First-principles data

Task: estimate the r2SCAN+U+rVV10 result for Rb2CrBrCl3 (space group Aea2).
Answer: Curie point 141 K, magnetic transition temperature (MFA) 335 K, Curie–Weiss temperature 335 K and total magnon bandwidth W_mag 87 meV
As measured, Rb2CrBrCl3 (phase not stated) has a Curie temperature of 55 K.

Task: estimate the r²SCAN result for Tl2NiI6 (space group No. 12).
Answer: Curie point 77 K, magnetic transition temperature (MFA) 96 K, Curie–Weiss temperature 96 K and total magnon bandwidth W_mag 196 meV

Q: What does r2SCAN+U give for FrCrV2O7 (space group P2/c)?
A: The Curie point is 13 K, the magnetic transition temperature (MFA) is 26 K, the Curie–Weiss temperature is 26 K and the total magnon bandwidth W_mag is 7.3 meV.

Task: estimate the r2SCAN+U result for K2CrO3 (space group No. 15).
Answer: Curie point 24 K, magnetic transition temperature (MFA) 124 K, Curie–Weiss temperature 124 K, total magnon bandwidth W_mag 64 meV, spin-wave stiffness 13 meV Å² and exchange stiffness constant Aex 0.11 pJ/m